DFT results

Crystal  System  Theory  Remark  Initial-state O 1s binding-energy shift caused by the defect (one atom 3.7 Å from the defect's centre) [eV]  Initial-state Si 2p binding-energy shift caused by the defect (one atom 3.7 Å from the defect's centre) [eV]  Initial-state Si 2p binding-energy shift caused by the defect (one atom 3.8 Å from the defect's centre) [eV]
structural model 2 of SiO2 on (001)-oriented Si  interstitial H (charge +1; 0.2 Å into the Si from the interface; nearest its centre are H at 0.0 Å, Si at 1.6 Å and Si at 1.7 Å) in a stack  PBEsol on HSE06 geometries  atoms' shifts narrowly missed their lab check; one small model of the interface; includes a wider rearrangement of the stack; atoms move off their sites  0.54  0.56  0.53